Calculated properties

ordered In0.5Ga0.25Al0.25Sb (Cm) by PBEsol -> average distance from Sb to its 4 nearest neighbors 2.739 Å
Ga2B2Sb3P (Fmm2) by PBE -> average distance from Sb to its 4 nearest neighbors 2.494 Å
In4GaSb4P (Imm2) by PBEsol -> average distance from Sb to its 4 nearest neighbors 2.785 Å
ordered In0.5Ga0.25Al0.25Sb0.75As0.25 (Cm) by PBE -> average distance from Sb to its 4 nearest neighbors 2.776 Å, average distance from As to its 4 nearest neighbors 2.633 Å
Al3PSb2 (Cm) by r2SCAN -> average distance from Sb to its 4 nearest neighbors 2.651 Å
Ga6As2Sb3P (Cm) by PBEsol -> average distance from Sb to its 4 nearest neighbors 2.611 Å, average distance from P to its 4 nearest neighbors 2.430 Å
In4Ga4As6SbP (Pm) by PBEsol -> average distance from Sb to its 4 nearest neighbors 2.738 Å, average distance from P to its 4 nearest neighbors 2.539 Å